Calculations on Li on Zr's site in amorphous Cu50Zr50 (mean over sites) with RPBE on r2SCAN geometries (remark: the same calculation in r2SCAN missed its lab check; a learned potential made the glass; only 1 site gave a value; sites were chosen for an easy hop of the host's atom) yield a vacancy-assisted diffusion activation energy measured from the Zr self-diffusion value (difference of migration barriers, less the binding to the vacancy) of -0.04 eV.